According to r2SCAN, SnAl$_{2}$S$_{4}$ (I422) has an electron effective mass for density of states calculations of 0.48 m_e, an effective electron mass m$_{n}$* in the direction of lowest mass of 0.27 m_e, an effective electron mass m$_{n}$* in the direction of largest mass of 0.33 m_e, a CB to CB+1 separation ΔE at the CBM k-point of 1.00 eV, a hole density-of-states effective mass of 0.86 m_e and a hole effective mass in the lightest direction of 0.71 m_e.

At the r2SCAN level, GaZnLuO$_{4}$ (P2/m) shows an electron effective mass for density of states calculations of 0.33 m_e, an effective electron mass m$_{n}$* in the direction of lowest mass of 0.33 m_e, an effective electron mass m$_{n}$* in the direction of largest mass of 0.35 m_e, a CB to CB+1 separation ΔE at the CBM k-point of 2.58 eV, a hole density-of-states effective mass of 4.32 m_e and a hole effective mass in the lightest direction of 1.41 m_e.

At the r2SCAN level, rock-salt BaTe (Fm-3m) shows an electron effective mass for density of states calculations of 0.981 m_e, an effective electron mass m$_{n}$* in the direction of lowest mass of 0.392 m_e, an effective electron mass m$_{n}$* in the direction of largest mass of 0.392 m_e, a CB to CB+1 separation ΔE at the CBM k-point of 2.99 eV, a hole density-of-states effective mass of 1.643 m_e and a hole effective mass in the lightest direction of 0.661 m_e.

According to r2SCAN, V$_{2}$ThPbO$_{8}$ (I$\bar{4}$m2) has an electron effective mass for density of states calculations of 1.50 m_e, an effective electron mass m$_{n}$* in the direction of lowest mass of 1.54 m_e, an effective electron mass m$_{n}$* in the direction of largest mass of 1.59 m_e, a CB to CB+1 separation ΔE at the CBM k-point of 0.59 eV, a hole density-of-states effective mass of 2.05 m_e and a hole effective mass in the lightest direction of 0.99 m_e.

At the r2SCAN+rVV10 level, Tl3AsS3 (R3m) shows an electron effective mass for density of states calculations of 0.40 m_e, an effective electron mass m$_{n}$* in the direction of lowest mass of 0.39 m_e, an effective electron mass m$_{n}$* in the direction of largest mass of 0.45 m_e, a CB to CB+1 separation ΔE at the CBM k-point of 1.16 eV, a hole density-of-states effective mass of 1.38 m_e and a hole effective mass in the lightest direction of 0.38 m_e.

According to r2SCAN+rVV10, BiMg3Br3 (Pm-3m) has an electron effective mass for density of states calculations of 0.43 m_e, an effective electron mass m$_{n}$* in the direction of lowest mass of 0.28 m_e, an effective electron mass m$_{n}$* in the direction of largest mass of 0.28 m_e, a CB to CB+1 separation ΔE at the CBM k-point of 0.00 eV, a hole density-of-states effective mass of 1.49 m_e and a hole effective mass in the lightest direction of 0.62 m_e.

At the r2SCAN level, HgLiKS$_{2}$ (P3m1) shows an electron effective mass for density of states calculations of 0.19 m_e, an effective electron mass m$_{n}$* in the direction of lowest mass of 0.16 m_e, an effective electron mass m$_{n}$* in the direction of largest mass of 0.31 m_e, a CB to CB+1 separation ΔE at the CBM k-point of 3.54 eV, a hole density-of-states effective mass of 2.13 m_e and a hole effective mass in the lightest direction of 0.90 m_e.

According to r2SCAN+rVV10, In$_{2}$IBr (P4/mmm) has an electron effective mass for density of states calculations of 0.37 m_e, an effective electron mass m$_{n}$* in the direction of lowest mass of 0.35 m_e, an effective electron mass m$_{n}$* in the direction of largest mass of 0.40 m_e, a CB to CB+1 separation ΔE at the CBM k-point of 0.10 eV, a hole density-of-states effective mass of 0.28 m_e and a hole effective mass in the lightest direction of 0.16 m_e.

According to r2SCAN, ZnP$_{4}$ (P4$_{1}$2$_{1}$2) has an electron effective mass for density of states calculations of 2.86 m_e, an effective electron mass m$_{n}$* in the direction of lowest mass of 1.30 m_e, an effective electron mass m$_{n}$* in the direction of largest mass of 2.10 m_e, a CB to CB+1 separation ΔE at the CBM k-point of 0.14 eV, a hole density-of-states effective mass of 4.03 m_e and a hole effective mass in the lightest direction of 1.03 m_e.

At the r2SCAN+rVV10 level, Cs3Sb2I9 (P-3m1) shows an electron effective mass for density of states calculations of 0.33 m_e, an effective electron mass m$_{n}$* in the direction of lowest mass of 0.27 m_e, an effective electron mass m$_{n}$* in the direction of largest mass of 0.33 m_e, a CB to CB+1 separation ΔE at the CBM k-point of 0.93 eV, a hole density-of-states effective mass of 2.46 m_e and a hole effective mass in the lightest direction of 0.45 m_e.

At the r2SCAN+rVV10 level, BiSBr (P4/nmm) shows an electron effective mass for density of states calculations of 0.73 m_e, an effective electron mass m$_{n}$* in the direction of lowest mass of 0.14 m_e, an effective electron mass m$_{n}$* in the direction of largest mass of 1.54 m_e, a CB to CB+1 separation ΔE at the CBM k-point of 0.40 eV, a hole density-of-states effective mass of 1.29 m_e and a hole effective mass in the lightest direction of 0.17 m_e.

At the r2SCAN+rVV10 level, KCuBeSiSe4 (Ama2) shows an electron effective mass for density of states calculations of 1.53 m_e, an effective electron mass m$_{n}$* in the direction of lowest mass of 0.55 m_e, an effective electron mass m$_{n}$* in the direction of largest mass of 3.73 m_e, a CB to CB+1 separation ΔE at the CBM k-point of 0.88 eV, a hole density-of-states effective mass of 1.99 m_e and a hole effective mass in the lightest direction of 0.30 m_e.

At the r2SCAN level, NbLi$_{2}$S$_{3}$ (P$\bar{1}$) shows an electron effective mass for density of states calculations of 1.68 m_e, an effective electron mass m$_{n}$* in the direction of lowest mass of 0.63 m_e, an effective electron mass m$_{n}$* in the direction of largest mass of 9.22 m_e, a CB to CB+1 separation ΔE at the CBM k-point of 0.74 eV, a hole density-of-states effective mass of 4.52 m_e and a hole effective mass in the lightest direction of 1.39 m_e.

According to r2SCAN+rVV10, CaNaIBr$_{2}$ (Cmcm) has an electron effective mass for density of states calculations of 1.18 m_e, an effective electron mass m$_{n}$* in the direction of lowest mass of 0.42 m_e, an effective electron mass m$_{n}$* in the direction of largest mass of 1.91 m_e, a CB to CB+1 separation ΔE at the CBM k-point of 0.23 eV, a hole density-of-states effective mass of 2.48 m_e and a hole effective mass in the lightest direction of 0.37 m_e.

According to r2SCAN+rVV10, Cd$_{5}$Te$_{4}$Cl$_{2}$ (C2/c) has an electron effective mass for density of states calculations of 0.13 m_e, an effective electron mass m$_{n}$* in the direction of lowest mass of 0.13 m_e, an effective electron mass m$_{n}$* in the direction of largest mass of 0.16 m_e, a CB to CB+1 separation ΔE at the CBM k-point of 0.50 eV, a hole density-of-states effective mass of 2.27 m_e and a hole effective mass in the lightest direction of 0.55 m_e.

According to r2SCAN+rVV10, CsSbCl$_{6}$ (R$\bar{3}$) has an electron effective mass for density of states calculations of 2.00 m_e, an effective electron mass m$_{n}$* in the direction of lowest mass of 1.48 m_e, an effective electron mass m$_{n}$* in the direction of largest mass of 2.64 m_e, a CB to CB+1 separation ΔE at the CBM k-point of 4.40 eV, a hole density-of-states effective mass of 15.13 m_e and a hole effective mass in the lightest direction of 5.77 m_e.